DFT results

| compound | symmetry | method | remark | mixing enthalpy with respect to R3̄m CuAlO₂ and R3̄m CuYO₂ [meV atom⁻¹] |
|---|---|---|---|---|
| Cu₃YAl₂O₆ | No. 12 | WC | doubtful: it includes the strain energy of another functional's geometry | 75.42 |